{"formula": "CaEuSn4", "sg": "P2/m", "xc": "vdW-DF-cx+U", "remark": "doubtful: it includes the strain energy of another functional's geometry", "energy of mixing from CaSn2 and EuSn2 in the P-3m1 structure [meV/atom]": -2.997}